PbSiGe2 in P-4m2, -0.5% isotropic strain within the (001) plane
functional: PET-MAD-S 1.6 (machine-learned potential)
E(ε) − E(0): 0.374 meV atom⁻¹
direction-averaged in-plane stress σip (positive for tension): -0.459 GPa

MoWS2Te2 in P3m1, uniaxial [1-100] strain of +0.8%
functional: rev-vdW-DF2
E(ε) − E(0): 0.639 meV atom⁻¹
σ (uniaxial, tension positive): 1.277 GPa

SnPtLu in P-62m, +3% isotropic strain within the (0001) plane
functional: PET-MAD-S 1.6 (machine-learned potential)
E(ε) − E(0): 15.06 meV atom⁻¹
direction-averaged in-plane stress σip (positive for tension): 3.705 GPa

Zn2SrGe2 in I4/mmm, -1% isotropic strain within the (001) plane
functional: SevenNet-0 (machine-learned potential)
E(ε) − E(0): 0.686 meV atom⁻¹
direction-averaged in-plane stress σip (positive for tension): -0.519 GPa

BiLi3 in P63/mmc, uniaxial [11-20] strain of +0.8%
functional: DFT-PBEsol
E(ε) − E(0): 0.163 meV atom⁻¹
σ (uniaxial, tension positive): 0.509 GPa

Ga5InPAs5 in Cm, +3% equibiaxial strain in (010), other strain components zero
functional: MACE-MPA-0+D3(BJ) (machine-learned potential)
E(ε) − E(0): 20.75 meV atom⁻¹
direction-averaged in-plane stress σip (positive for tension): 4.377 GPa

Sn2Ge3SiN8 in Cm, +1.5% isotropic strain within the (001) plane
functional: PET-OMAD-S (machine-learned potential)
E(ε) − E(0): 7.122 meV atom⁻¹
direction-averaged in-plane stress σip (positive for tension): 6.892 GPa

Ti2CN in Pmm2, +2.4% equibiaxial strain in (100), other strain components zero
functional: PET-OMat-S (machine-learned potential)
E(ε) − E(0): 17.66 meV atom⁻¹
direction-averaged in-plane stress σip (positive for tension): 10.73 GPa

InGaAl8As10 in Cm, +2% biaxial strain in the (100) plane
functional: PET-OMat-S (machine-learned potential)
E(ε) − E(0): 8.126 meV atom⁻¹
direction-averaged in-plane stress σip (positive for tension): 2.648 GPa

Ti5HfN6 in P2/m, -2.4% isotropic strain within the (001) plane
functional: GFN1-xTB (tight binding)
E(ε) − E(0): 13.44 meV atom⁻¹
direction-averaged in-plane stress σip (positive for tension): -10.62 GPa

CuPr2O4 in I4/mmm, under +3.6% shear between [100] and [001]
functional: PET-OMat-S (machine-learned potential)
E(ε) − E(0): 2.025 meV atom⁻¹
tangential stress: 1.256 GPa

SnZrBa2O6 in P4/mmm, +1.2% isotropic strain within the (110) plane
functional: DFT-PBEsol
E(ε) − E(0): 3.832 meV atom⁻¹
direction-averaged in-plane stress σip (positive for tension): 3.776 GPa

ordered Mg0.2Zn0.8S in R3m, +1% isotropic strain within the (0001) plane
functional: PET-OMAD-S+D3(BJ) (machine-learned potential)
E(ε) − E(0): 1.725 meV atom⁻¹
direction-averaged in-plane stress σip (positive for tension): 1.421 GPa

InAlN2 in P3m1, -0.75% uniaxial strain along [0001]
functional: DFT-r2SCAN
E(ε) − E(0): 0.702 meV atom⁻¹
σ (uniaxial, tension positive): -2.254 GPa

SnTiBa2O6 in P4/mmm, -1.5% isotropic strain within the (001) plane
functional: DFT (LDA)
E(ε) − E(0): 7.014 meV atom⁻¹
direction-averaged in-plane stress σip (positive for tension): -5.936 GPa

Cd2MgSeTe2 in P3m1, [1-100] axis strained by -2.4%, remaining dimensions unchanged
functional: PET-OMat-S (machine-learned potential)
E(ε) − E(0): 3.703 meV atom⁻¹
σ (uniaxial, tension positive): -1.494 GPa